When thermal atomic layer deposition of tungsten on W(110) from alternating pulses of WCl₆ and AlH₃(N(CH₃)₃) (doses: 10 Pa for 2 s then 100 Pa for 10 s, with 5 s purges) is calculated with a mean-field microkinetic model on RPBE//rev-vdW-DF2 (worse than guessing on published processes) (remark: this model missed its lab check; some by-products' volatility is assumed; saturation is unsure, as dense layers rebuild the surface; the cycles deposit an excess of the co-reactant's metal, off the film's composition; the co-reactant alone keeps depositing its own metal), the net growth per cycle (GPC) of W at 200 °C is 8.5 atoms/nm².